TiNbMoCu in F-43m (+1% (001) biaxial strain) was studied in DFT (r2SCAN), where its average DOS within approximately ±0.2 eV of the Fermi level equals 0.947 states/eV per atom, its mean Fermi velocity ⟨v_F⟩ equals 3.441 10⁵ m/s, its elastic strain energy equals 1.537 meV atom⁻¹ and its half-trace of the in-plane stress tensor (compression negative) equals 1.797 GPa.
Within hybrid DFT (HSE06), Ta2MoIr in Fm-3m (constrained to the Ta2NbIr lattice) is found to have an average DOS within approximately ±0.2 eV of the Fermi level of 0.537 states/eV per atom and a mean Fermi velocity ⟨v_F⟩ of 4.781 10⁵ m/s.